First-principles data

We ran rev-vdW-DF2 on gaseous In2(C6H12NO)2(Me)4 (C6H12NO has SMILES CC([O-])=NC(C)(C)C) (from the crystal with space group P-1, hypothetical packing copied from the Al analogue) and found that its total dipole moment μ_tot is 0.91 D, its smallest harmonic vibrational wavenumber ν̃_min is 11 cm^-1, its d_avg(In–N) is 2.383 Å, its d_avg(In–O) is 2.350 Å and its d_avg(In–C) is 2.164 Å.

When gaseous Sn(OH)(OiPr) (name: hydroxo(isopropoxo)tin) is calculated with ωB97M-V without VV10//ωB97X-D3(BJ), the μ_tot is 2.27 D.